Simulation summary

CdMgSe<sub>2</sub> (P3m1), neutral Mg vacancy, 36 atoms per supercell | r2SCAN (remark: doubtful: the moment doesn't fit the electron count, so bands are partly filled on this k-mesh) | net spin moment of the cell: 1.55 μB | largest spin moment on one atom: 0.198 μB
AlAs<sub>5</sub>In<sub>4</sub> (100) surface (I-4m2), 6.4 Å slab | PBEsol | computed band gap: 0.25 eV
Hf2S (P63/mmc), Ta substituting for Hf, 1 in 16 | PBE | density of states within about 0.4 eV of the Fermi level: 0.491 states/eV per atom
Ge<sub>4</sub>SeSnTe<sub>4</sub> (Cm), neutral Sn antisite on the Ge site (site 2 of 4), 30-atom simulation cell, with respect to the elemental phases | r²SCAN+rVV10 | formation energy: -0.37 eV
C<sub>2</sub>Nb<sub>2</sub>Si<sub>3</sub>Ta<sub>3</sub> (Imm2) | optB88-vdW | volume: 14.8 Å³ per atom
HfSe<sub>2</sub>Te<sub>2</sub>Ti (P2/m), 2D form, 2-layer slab | PBE+D3(BJ) | mean distance to the nearest neighbour: 2.656 Å | height between the outermost atoms: 10.03 Å | mean spacing of the layers: 6.380 Å
α-MoO<sub>3</sub>, 2D form, 1L | PBEsol | electron affinity: 6.59 eV [observed: MoO3 (Pnma): electron affinity = 6.4 eV]
Al6SiGe (P-6m2) | TPSS | density of states within about 0.4 eV of the Fermi level: 0.439 states/eV per atom | highest zone-centre vibration of the computed cell: 330.8 cm⁻¹ | energy of mixing from Al3Ge and Al3Si in the P63/mmc structure: 4.970 meV/atom
BrY (P-3m1), 2D form, 2-layer slab | rVV10 | work function: 4.75 eV
AgAl (11-20) surface (R-3m), 4.4 Å slab | r²SCAN+SOC | work function: 4.55 eV
Au<sub>3</sub>NbSSe<sub>3</sub> (R3m), Mo atom occupying a Nb lattice site, 1 in every 4 substituted | PBE | computed widest gap near the Fermi level: 0.400 eV | computed gap between filled and empty levels: 0.000 eV
α-quartz GeO<sub>2</sub> (0001) surface, 9.6 Å slab | rigid-ion Morse (force field) | surface energy: 1.22 J/m²
Ga3PAs2 (P63mc), (10-10) surface, 10.2 Å film | RPBE | computed smallest direct gap: 1.149 eV
rutile TiO2 (P42/mnm), (101) surface, 10.0 Å film | HSE06 | computed smallest direct gap: 3.625 eV [observed: bulk TiO2 (rutile, P42/mnm): smallest direct gap = 3.2 eV]
GeSi<sub>4</sub>Sn (010) surface (Imm2), 8.0-Å-thick slab passivated with hydrogen | LDA | electron affinity: 3.54 eV
monoclinic AlGaO<sub>3</sub> (100) surface, 11.8 Å slab | WC (remark: doubtful: it includes the strain energy of another functional's geometry) | surface energy: 0.91 J/m²